Simulation summary

r²SCAN run on amorphous In-Zn-O with In:Zn = 1:3, Zn atom (bonded to 4 O; 3.38 Å from the defect) at an O vacancy (charge 0; the missing O was bonded to 2 In and 1 Zn; nearest metals Zn at 1.6 Å, In at 1.9 Å, In at 2.3 Å, Zn at 2.7 Å and Zn at 3.1 Å) (remark: not checked against measurements; a learned potential made the glass; it may ionize in a larger cell; with the core hole its sign may differ) finished: Zn 1s binding energy shift in the initial-state approximation, relative to the Zn mean in the pristine film = 0.19 eV, ΔE_B(Zn 1s, initial state) with respect to the same site in the defect-free cell = 0.01 eV
r²SCAN run on amorphous In-Ga-Zn oxide (In:Ga:Zn = 1:1:4), Zn atom (bonded to 4 O; 3.82 Å from the defect) at an O vacancy (charge 0; the missing O was bonded to 4 Zn; nearest metals Zn at 1.5 Å, Zn at 1.8 Å, Zn at 1.9 Å, Zn at 3.2 Å and Zn at 3.3 Å) (remark: not checked against measurements; a learned potential made the glass; with the core hole its sign may differ) finished: Zn 1s binding energy shift in the initial-state approximation, relative to the Zn mean in the pristine film = -0.11 eV, ΔE_B(Zn 1s, initial state) with respect to the same site in the defect-free cell = -0.04 eV
r²SCAN run on a-InGaZnO4 (low density, 5.53 g/cc), Zn atom (bonded to 4 O; 2.48 Å from the defect) at an O vacancy holding one H (charge +1; as H on metal; the missing O was bonded to 1 Ga and 2 Zn; nearest metals Zn at 2.1 Å, Ga at 2.2 Å, Zn at 2.5 Å, Zn at 3.3 Å and Ga at 3.8 Å) (remark: not checked against measurements; a learned potential made the glass; includes a lasting rearrangement of the glass; without the cell's charged background, about 0.2 eV higher per unit of positive charge; with the core hole its sign may differ) finished: Zn 1s binding energy shift in the initial-state approximation, relative to the Zn mean in the pristine film = 0.20 eV, ΔE_B(Zn 1s, initial state) with respect to the same site in the defect-free cell = 0.58 eV
r²SCAN run on amorphous oxide with a metal composition of In:Ga:Zn = 1:2:1, Zn atom (bonded to 4 O; 3.87 Å from the defect) at interstitial H (charge +1; as a hydroxyl; nearest metals Zn at 2.4 Å, In at 2.6 Å, In at 2.6 Å, Ga at 2.9 Å and Ga at 3.0 Å) (remark: not checked against measurements; a learned potential made the glass; without the cell's charged background, about 0.2 eV higher per unit of positive charge; with the core hole its sign may differ) finished: Zn 1s binding energy shift in the initial-state approximation, relative to the Zn mean in the pristine film = -0.09 eV, ΔE_B(Zn 1s, initial state) with respect to the same site in the defect-free cell = 0.34 eV
r²SCAN run on amorphous oxide with a metal composition of In:Ga:Zn = 5:1:6, Zn atom (bonded to 3 O; to 4 O without the defect; 1.53 Å from the defect) at an O vacancy (charge 0; the missing O was bonded to 1 In, 1 Ga and 1 Zn; nearest metals Zn at 1.5 Å, Ga at 1.7 Å, In at 2.7 Å, Zn at 3.2 Å and Zn at 3.4 Å) (remark: not checked against measurements; a learned potential made the glass; it may ionize in a larger cell; with the core hole its sign may differ) finished: Zn 1s binding energy shift in the initial-state approximation, relative to the Zn mean in the pristine film = 0.38 eV, ΔE_B(Zn 1s, initial state) with respect to the same site in the defect-free cell = 0.42 eV
r²SCAN run on amorphous oxide with a metal composition of In:Ga:Zn = 1:3:6, Zn atom (bonded to 4 O; 3.71 Å from the defect) at an O vacancy (charge 0; the missing O was bonded to 4 Zn; nearest metals Zn at 1.6 Å, Zn at 1.7 Å, Zn at 1.8 Å, Zn at 1.9 Å and Zn at 2.7 Å) (remark: not checked against measurements; a learned potential made the glass; with the core hole its sign may differ) finished: Zn 1s binding energy shift in the initial-state approximation, relative to the Zn mean in the pristine film = -0.23 eV, ΔE_B(Zn 1s, initial state) with respect to the same site in the defect-free cell = 0.05 eV
r²SCAN run on amorphous In-Ga-Zn oxide (In:Ga:Zn = 5:1:3), Zn atom (bonded to 4 O; 2.31 Å from the defect) at an O vacancy holding two H (charge +2; as one H on metal and a hydroxyl; the missing O was bonded to 2 In and 1 Zn; nearest metals In at 2.0 Å, In at 2.1 Å, Zn at 2.3 Å, In at 3.2 Å and Zn at 3.3 Å) (remark: not checked against measurements; a learned potential made the glass; without the cell's charged background, about 0.2 eV higher per unit of positive charge; with the core hole its sign may differ) finished: Zn 1s binding energy shift in the initial-state approximation, relative to the Zn mean in the pristine film = -0.06 eV, ΔE_B(Zn 1s, initial state) with respect to the same site in the defect-free cell = 0.27 eV
r²SCAN run on amorphous oxide with a metal composition of In:Ga:Zn = 1:1:2, Zn atom (bonded to 4 O; 1.94 Å from the defect) at an O vacancy (charge +2; the missing O was bonded to 2 Ga and 1 Zn; nearest metals Ga at 1.7 Å, Zn at 1.9 Å, Ga at 1.9 Å, Zn at 3.3 Å and In at 3.3 Å) (remark: not checked against measurements; a learned potential made the glass; the structure isn't a minimum in HSE06; includes a lasting rearrangement of the glass; without the cell's charged background, about 0.2 eV higher per unit of positive charge; with the core hole its sign may differ) finished: Zn 1s binding energy shift in the initial-state approximation, relative to the Zn mean in the pristine film = 0.42 eV, ΔE_B(Zn 1s, initial state) with respect to the same site in the defect-free cell = 0.52 eV
r²SCAN run on amorphous In-Zn-O with In:Zn = 1:5, Zn atom (bonded to 4 O; 3.44 Å from the defect) at an O vacancy holding one H (charge +1; as H on metal; the missing O was bonded to 4 Zn; nearest metals Zn at 2.0 Å, Zn at 2.1 Å, Zn at 2.2 Å, Zn at 2.6 Å and Zn at 3.6 Å) (remark: not checked against measurements; a learned potential made the glass; includes a lasting rearrangement of the glass; without the cell's charged background, about 0.2 eV higher per unit of positive charge; with the core hole its sign may differ) finished: Zn 1s binding energy shift in the initial-state approximation, relative to the Zn mean in the pristine film = 0.32 eV, ΔE_B(Zn 1s, initial state) with respect to the same site in the defect-free cell = 0.36 eV
r²SCAN run on amorphous In-Zn-O with In:Zn = 1:1, Zn atom (bonded to 4 O and 1 H; to 5 O without the defect; 1.82 Å from the defect) at an O vacancy holding one H (charge +1; as H on metal; the missing O was bonded to 1 In and 3 Zn; nearest metals Zn at 1.9 Å, Zn at 2.0 Å, Zn at 2.2 Å, In at 2.4 Å and Zn at 3.0 Å) (remark: not checked against measurements; a learned potential made the glass; without the cell's charged background, about 0.2 eV higher per unit of positive charge; with the core hole its sign may differ) finished: Zn 1s binding energy shift in the initial-state approximation, relative to the Zn mean in the pristine film = 0.23 eV, ΔE_B(Zn 1s, initial state) with respect to the same site in the defect-free cell = 0.88 eV
r²SCAN run on amorphous oxide with a metal composition of In:Ga:Zn = 3:1:2, Zn atom (bonded to 4 O; 3.42 Å from the defect) at an O vacancy (charge +2; the missing O was bonded to 2 In and 1 Ga; nearest metals In at 2.2 Å, In at 2.5 Å, Ga at 3.0 Å, Ga at 3.1 Å and In at 3.3 Å) (remark: not checked against measurements; a learned potential made the glass; includes a lasting rearrangement of the glass; without the cell's charged background, about 0.2 eV higher per unit of positive charge; with the core hole its sign may differ) finished: Zn 1s binding energy shift in the initial-state approximation, relative to the Zn mean in the pristine film = 0.09 eV, ΔE_B(Zn 1s, initial state) with respect to the same site in the defect-free cell = 0.24 eV
r²SCAN run on amorphous oxide with a metal composition of In:Ga:Zn = 2:1:1, Zn atom (bonded to 4 O; 3.53 Å from the defect) at interstitial H (charge +1; as a hydroxyl; nearest metals Zn at 2.4 Å, In at 2.6 Å, Zn at 2.6 Å, Ga at 2.7 Å and In at 2.8 Å) (remark: not checked against measurements; a learned potential made the glass; includes a lasting rearrangement of the glass; without the cell's charged background, about 0.2 eV higher per unit of positive charge; with the core hole its sign may differ) finished: Zn 1s binding energy shift in the initial-state approximation, relative to the Zn mean in the pristine film = 0.37 eV, ΔE_B(Zn 1s, initial state) with respect to the same site in the defect-free cell = -0.02 eV
r²SCAN run on amorphous In-Zn-O with In:Zn = 2:1, Zn atom (bonded to 4 O; 2.29 Å from the defect) at interstitial H (charge +1; as a hydroxyl; nearest metals Zn at 2.3 Å, In at 2.6 Å, In at 2.7 Å, In at 2.8 Å and In at 2.8 Å) (remark: not checked against measurements; a learned potential made the glass; without the cell's charged background, about 0.2 eV higher per unit of positive charge; with the core hole its sign may differ) finished: Zn 1s binding energy shift in the initial-state approximation, relative to the Zn mean in the pristine film = 0.23 eV, ΔE_B(Zn 1s, initial state) with respect to the same site in the defect-free cell = 0.13 eV
r²SCAN run on amorphous oxide with a metal composition of In:Ga:Zn = 4:1:1, Zn atom (bonded to 4 O; 3.74 Å from the defect) at an O vacancy (charge 0; the missing O was bonded to 1 In, 1 Ga and 2 Zn; nearest metals Ga at 1.6 Å, In at 1.7 Å, Zn at 2.4 Å, Zn at 2.5 Å and Zn at 3.5 Å) (remark: not checked against measurements; a learned potential made the glass; with the core hole its sign may differ) finished: Zn 1s binding energy shift in the initial-state approximation, relative to the Zn mean in the pristine film = -0.07 eV, ΔE_B(Zn 1s, initial state) with respect to the same site in the defect-free cell = 0.19 eV
r²SCAN run on amorphous In-Zn-O with In:Zn = 1:2, Zn atom (bonded to 4 O; to 5 O without the defect; 2.41 Å from the defect) at an O vacancy (charge +2; the missing O was bonded to 3 In and 2 Zn; nearest metals Zn at 2.2 Å, In at 2.4 Å, In at 2.4 Å, Zn at 2.4 Å and In at 2.6 Å) (remark: not checked against measurements; a learned potential made the glass; without the cell's charged background, about 0.2 eV higher per unit of positive charge; with the core hole its sign may differ) finished: Zn 1s binding energy shift in the initial-state approximation, relative to the Zn mean in the pristine film = 0.13 eV, ΔE_B(Zn 1s, initial state) with respect to the same site in the defect-free cell = 0.24 eV